H bound to the Al vacancy in Ni$_3$Al (Pm$\bar{3}$m) (H neighboring 5 Ni, after a single Ni hop from its own site to one normally held by Al, counting the energy to form the vacancy, H$_2$ gas as H source, removed Al sent to its elemental reservoir) was studied in r2SCAN+rVV10 on rescaled r2SCAN geometries (remark: not checked against measurements; run without spin, though r2SCAN would give the crystal moments; run without spin, though it lies lower with spin), where its energy of solution ΔE$_{sol}$ (ZPE not included) equals 3.27 eV and its E$_{sol}$ incl. r2SCAN ZPE equals 3.29 eV.
The reaction Al(NMe2)2* + F* + HNMe2(g) → Al(NMe2)3* + HF(g) at a top Al atom (originally bonded to 2 O and 2 F) on non-crystalline Al$_2$O$_3$ with 7.2 F atoms per square nanometre (periodic surface cell, 1.11 nm² in area) was studied in RPBE//r2SCAN+rVV10 (remark: not checked against measurements; a state may be metastable; one patch of a glass that a learned potential made; the surface is metastable, as it has a lower form), where its energy of reaction for ligand uptake equals 1.95 eV.
Within r2SCAN with semicore states, an O atom (bonded to 1 In, 1 Ga and 1 Zn at 1.81 to 2.18 Å) in InGaZnO$_4$ (amorphous, quench rate = 3 K/ps) (pristine structure from quench run 2) (remark: such values missed their lab check; a learned potential made the glass; the sign means little, as η is near 1) is found to have a ¹⁷O QCC (C_Q) of 3.18 MHz.
the aqueous cleavage of the Zr-N bond of Zr(OH)3-NHZr(OH)3 (a cluster model of the oxidised surface of a nitride of Zr) by HF (3 further explicit waters, etchant at 1 mol/L, a path on which the metal first binds the new group) was studied in PBE0-D3(BJ)/SMD//B3LYP-D4 (remark: this method missed its lab check; rough, as its top isn't a saddle; the metal has fewer neighbors than in many solids, so may react far more easily than its film; the metal may hold too few waters; ωB97M-V's barriers on metals are below measured ones; forms with a further bridge, which can be much lower, were left out), where its effective activation Gibbs energy at 25 °C (maximum rise above the lowest preceding minimum, reactants included) equals 44.4 kJ mol⁻¹ and its common logarithm of the transition-state theory (TST) rate per bond per second in 1 molar etchant at 25 °C equals 5.0.
Within r2SCAN+rVV10, wurtzite-type Al$_{0.83}$Sc$_{0.17}$N with yttrium substituted on 16.7% of the cation sites (unstressed, one Al$_{32}$Sc$_8$Y$_8$N$_{48}$ SQS, uniform polarity inversion across the flat-layer hexagonal state) (remark: not checked against measurements) is found to have a ferroelectric switching energy barrier of 149.7 meV per formula unit and an energy offset of the reversed-polarization state from the starting state, without dopant migration of -11.3 meV per formula unit.
the prereaction complex for the insertion TiF$_4$(g) + SiCl$_2$(g) → Ti(SiCl$_2$F)F$_3$(g) (singlet spin state) was studied in PBE0-D3(BJ)//ωB97X-D3(BJ) (remark: not checked against measurements), where its ΔH(298 K) relative to separated reactants equals -35.5 kJ mol⁻¹.
an isolated system of one neutral iodine atom and one neutral xenon atom (head-on impact, CM-frame energies, lowest electronic state obtained) was studied in scalar-relativistic MP2 (remark: not checked against measurements), where its r$_{min}$ at 1 eV equals 2.689 angstrom, its r$_{min}$ at 3 eV equals 2.397 angstrom, its r$_{min}$ at 10 eV equals 2.048 angstrom, its r$_{min}$ at 30 eV equals 1.706 angstrom, its r$_{min}$ at 100 eV equals 1.342 angstrom and its r$_{min}$ at 300 eV equals 1.037 angstrom.
Within ωB97M-V//ωB97X-D3(BJ), the gas-phase ion-pair formation e⁻ + Ta(NtBu)(NH2)2 → Ta(NH2)2⁻ + NtBu⁺ (rearranged) + e⁻ (remark: not checked against measurements) is found to have an E$_{th}$ (thermochemical, 0 K) of 11.66 eV.
Within HSE06 on r2SCAN+rVV10 geometries, an unsupported 6-cation-layer (110) slab cleaved from ferroelectric o-ZrO$_2$ (Pca21) (polar c axis, bare surfaces) (remark: this method missed its lab check; the k-mesh can miss a band edge) is found to have an ionisation energy from the bulk band edge (mean of both faces) of 6.79 eV.
Within PBE0-D3(BJ)//ωB97X-D3(BJ), the gas-phase dissociation BMe(OtBu) → BMe + OtBu (remark: not checked against measurements) is found to have a dissociation energy at 0 K of 4.89 eV.
Y/Nb co-doped tetragonal HfO$_2$ (P42/nmc) with 6.25% Y and 6.25% Nb on the cation sites (zero stress, one Hf$_{28}$Y$_2$Nb$_2$O$_{64}$ special quasirandom structure (SQS)) was studied in DFT-HSE06 (remark: not checked against measurements; the tetragonal cell is distorted, and is tetragonal only on average), where its calculated band gap (counting any defect levels) equals 5.04 eV.
polar o-ZrO$_2$ with 3.12% of the cations replaced by Cd and 1.56% of the O sites left vacant as compensation (mechanically free, single SQS configuration Zr$_{31}$CdO$_{63}$, uniform polarization flip, spacer layers turn polar and polar layers turn into spacers) was studied in DFT (LDA) (remark: the same calculation in r2SCAN+rVV10 missed its lab check; real films switch at far lower fields), where its forward-switching intrinsic E$_c$, from the steepest gradient of the energy–polarization path equals 8.8 MV/cm and its intrinsic coercive field from max. dE/dP along the path, backward switching equals 7.4 MV/cm.
Within RPBE//r2SCAN+rVV10, the reaction Si-H* + SiHCl3 → Si-SiHCl2* + HCl (ligand exchange on a hydrogen-ended surface) on Si(100)-(2×1), with one H on each dimer atom (1.18 nm² cell) (remark: not checked against measurements) is found to have a ΔE$_{ads}$ before reaction (negative if bound) of 0.24 eV, an E$_{rxn}$ (separated products vs. separated reactants) of 0.93 eV, an E$_{rxn}$ with the gaseous product still adsorbed, relative to the separated reactants of 1.30 eV and a ΔE$_{des}$ of the gaseous product of -0.37 eV.
Within ωB97X-D3(BJ), gaseous SnCl3(OCH2CF3) (name: trichloro(2,2,2-trifluoroethoxo)tin) is found to have a minimum center–ligand bond length r(Sn–Cl) of 2.272 angstrom, a max. central atom-ligand distance d(Sn-Cl) of 2.282 angstrom, an interatomic distance d(Sn-O) of 1.940 angstrom, a smallest Cl–Sn–Cl bond angle of 108 deg, a widest angle at tin between two Sn–Cl bonds of 112 deg and a smallest Cl–Sn–O bond angle of 105 deg.
The reaction [C4H9O3P]H* + MoO2Cl2 → [C4H9O3P]MoO2Cl* + HCl at a full inhibitor layer of butylphosphonic acid (bound by BuPO3H2 + OH* → PC4H10O3* + H2O; 3.3 per nm²) on amorphous HfO$_2$ with 6.7 OH per 100 Å² of surface (1.19 nm² of surface per supercell) was studied in ωB97M-V//r2SCAN+rVV10 (remark: not checked against measurements; an unconfirmed saddle; one patch of a glass that a learned potential made), where its apparent activation energy relative to the separated reactants equals -0.09 eV and its activation barrier from the adsorbed state equals 0.75 eV.
wurtzite Zn0.67Mg0.33O with Sc on 4.17% of the cation sites and compensating vacancies on 2.08% of the cation sites (stress-free, one quasi-random Zn29Mg16Sc2O48 cell, single domain) was studied in DFT-HSE06 (remark: the same calculation in r2SCAN+rVV10 missed its lab check; functionals disagree widely), where its piezoelectric charge constant d33 equals 38.1 pm/V and its d33,f (clamped film, along c) equals 20.50 pm/V.
The reaction N-H* + SiMe3(NMe2) → N-SiMe3* + HNMe2 (SiMe3(NMe2) = (dimethylamino)trimethylsilane) on α-cristobalite SiO2(101) with 4.9 NH2 per nm² (1.63 nm² cell) was studied in r2SCAN+rVV10 (remark: the slab has a lower form; the surface is metastable, as it has a lower form), where its Bader partial charge on the reacting H atom in the transition-state structure equals 0.51 e and its Bader partial charge on the reacting Si atom in the transition-state structure equals 2.95 e.
Within rev-vdW-DF2, solid Cu(C9H13N2)2 (C9H13N2 has SMILES C(=C1CCC[N-]1)C1=NCCC1) (molecular solid, space group: C2/c, formula units per primitive cell: 4) (remark: this method missed its lab check on differences between like compounds; this functional's sublimation energies depend on the pseudopotentials) is found to have a magnitude of the static lattice energy (vibrations neglected) of 143.2 kJ mol⁻¹, an approximate solid-to-gas enthalpy change at 298 K (static energy change − 2RT) of 138.2 kJ mol⁻¹, a cohesive energy of the crystal relative to unrelaxed molecules of 145.2 kJ mol⁻¹ and a negative of the intramolecular strain energy in the crystal of -2.0 kJ mol⁻¹.
Within DFT-r2SCAN, Ta-substituted beta-Ga$_2$O$_3$ (C2/m, Ga-site fraction 2.5%, dopant concentration 9.5×10²⁰ cm⁻³) (periodic array of neutral dopants, site beside 6 O, at the undoped r2SCAN lattice) (remark: not checked against measurements) is found to have a mean normal strain (ε$_{xx}$ + ε$_{yy}$ + ε$_{zz}$)/3 on freeing the cell of 0.411 %, a lattice strain along a if the cell were freed of 0.314 %, a lattice strain along b if the cell were freed of 0.578 %, a lattice strain normal to a and b if the cell were freed of 0.342 %, a linear lattice strain per unit dopant concentration of 4.32 Å3 and a calculated band gap change due to dopant-induced lattice strain alone of -0.097 eV.
Within RPBE//rev-vdW-DF2, Al(N(CH$_3$)$_2$)Cl$_2$ adsorbed on Al-terminated Al$_3$Ta(110) (remark: the same calculation in rev-vdW-DF2 missed its lab check) is found to have a binding energy to the surface (negative if bound) of -1.52 eV and a reaction energy of formation from solid aluminum and the gases CH$_4$, NH$_3$, HCl and H$_2$ of -1.50 eV.
Within PBE0-D3(BJ)//ωB97X-D3(BJ), the electron-induced dipolar dissociation of gaseous TiCl$_3$(OSiH$_3$) into Cl⁻ and TiCl$_2$(OSiH$_3$)⁺ (remark: not checked against measurements) is found to have an E$_{th}$ (thermochemical, 0 K) of 8.70 eV.
Within HSE06-D3(BJ)//r2SCAN+rVV10, the etch step *NH2 + *NH → *N + NH3(g) (NH3 forming from NH2 and a neighbouring NH; once the site has reacted with 3 HF) on clean GaN(10$\bar{1}$0) (simulation box with 0.99 nm² in-plane area) (remark: not checked against measurements; the initial surface may have a lower form) is found to have a reaction energy to separated products of 4.51 eV and a reaction energy (to the adsorbed products, before desorption) of 2.58 eV.
polar o-ZrO$_2$ with 6.25% of the cations replaced by La and 1.56% of the O sites left vacant as compensation (zero stress, one Zr$_{30}$La$_2$O$_{63}$ special quasirandom structure (SQS)) was studied in DFT-HSE06 (remark: not checked against measurements), where its a-axis lattice parameter equals 5.301 angstrom, its b equals 5.085 angstrom and its lattice parameter c equals 5.129 angstrom.
The reaction Al* + F* + SiBr4(g) → AlBr* + SiFBr3(g) at a top Al atom (originally bonded to 5 F) on amorphous AlF3 (1.39 nm² cell) was studied in ωB97M-V//r2SCAN+rVV10 (remark: not checked against measurements; one site of one small amorphous model), where its energy of reaction for ligand uptake equals -0.21 eV.